DFT results

Compound & Symmetry & Functional & Lowest zone-center optical phonon frequency (negative if imaginary) [cm⁻¹] \\
\hline
BaRhIrSn₂ & I4̄m2 & SG4 & 82.15 \\